Task: estimate the HSE06-D3(BJ)//r²SCAN+rVV10 result for the etch step (*O)3Si(OH) + HF(g) → (*O)2SiF(OH) + *OH (HF breaking the Si-O back bond, with a neighbouring group of the surface as the proton's relay) on α-quartz SiO2(10-10) with 7.6 vicinal silanols per nm² (1.31 nm² cell).
Answer: calculated E_gap (thin slab, incl. surface states, before reaction) 7.54 eV, pre-reaction highest occupied energy level of the slab with respect to vacuum -9.41 eV, lowest unoccupied level of the slab relative to the vacuum level before reaction -1.87 eV and calculated bandgap of the thin slab with surface states in the adsorbed-product configuration 7.35 eV

Task: estimate the HSE06-D3(BJ)//r²SCAN+rVV10 result for the etch step (*Ge)2(*GeH)GeBr + HF(g) → (*Ge)2GeBrF + *GeH2 (HF breaking the Ge-Ge dimer bond) on Ge(100)(2×1) with two H atoms per dimer (one on each Ge) (simulation cell of 1.28 nm²) (remark: its k-points omit Γ, so the gap may be too wide).
Answer: calculated E_gap (thin slab, incl. surface states, before reaction) 1.75 eV, pre-reaction highest occupied energy level of the slab with respect to vacuum -5.41 eV, lowest unoccupied level of the slab relative to the vacuum level before reaction -3.66 eV, calculated transition-state bandgap of the thin slab with surface states 1.49 eV and calculated bandgap of the thin slab with surface states in the adsorbed-product configuration 1.85 eV

Task: estimate the HSE06-D3(BJ)//r²SCAN+rVV10 result for the reaction O-H* + Ti(OEt)4 → O-Ti(OEt)3* + EtOH (first ligand exchange) on hydroxylated α-Al2O3(0001), with 15.3 bridging OH per nm² (1.37 nm² cell).
Answer: calculated energy gap of the unreacted thin slab including surface states 5.60 eV, vacuum-aligned highest occupied eigenvalue of the initial slab -6.36 eV, slab LUMO energy relative to vacuum before the reaction step -0.76 eV, calculated transition-state bandgap of the thin slab with surface states included 5.26 eV, calculated thin-slab band gap with surface states for the product surface after any gaseous product has desorbed 5.15 eV and highest occupied level of the slab relative to the vacuum level after the reaction and removal of any gaseous product -6.42 eV

Q: What does HSE06-D3(BJ)//r²SCAN+rVV10 give for the reaction N-H* + Ga(NMe2)3 → N-Ga(NMe2)2* + HNMe2 (first ligand exchange) on β-Si3N4(0001) with 6.0 NH2 and 6.0 NH per nm² (1.50 nm² cell)?
A: The calculated energy gap of the unreacted thin slab including surface states is 4.14 eV, the vacuum-aligned highest occupied eigenvalue of the initial slab is -4.86 eV, the slab LUMO energy relative to vacuum before the reaction step is -0.73 eV, the calculated transition-state bandgap of the thin slab with surface states included is 4.16 eV, the calculated thin-slab band gap with surface states for the product surface after any gaseous product has desorbed is 4.07 eV and the highest occupied level of the slab relative to the vacuum level after the reaction and removal of any gaseous product is -4.90 eV.

Task: estimate the HSE06-D3(BJ)//r²SCAN+rVV10 result for the etch step (*Si)2(*SiF)SiF → the surface without it + SiF2(g) (SiF2 leaving, with its neighbour's F; biaxially strained by -2%) on Si(100)(2×1) with two F atoms per dimer (one on each Si) (simulation cell of 1.14 nm²) (remark: for the first to leave a perfect terrace; its k-points omit Γ, so the gap may be too wide).
Answer: calculated E_LUMO − E_HOMO of the reacted thin slab (surface states counted, any gas product removed) 1.30 eV, highest occupied energy level of the slab relative to vacuum after the reaction step and removal of any gaseous product -6.63 eV and vacuum-referenced energy of the slab's lowest unoccupied state after reaction and desorption of any volatile product -5.33 eV